Calculated properties

crystal & space group & method & states at Fermi level with spin-orbit coupling [per eV per atom] \\
\hline
Ba$_2$RhIr$_3$Sb$_4$ & P$\bar{4}$m2 & r2SCAN meta-GGA & 0.51 \\
pyrochlore Cu$_2$Hg$_2$SF$_6$ & - & r2SCAN meta-GGA & 0.29 \\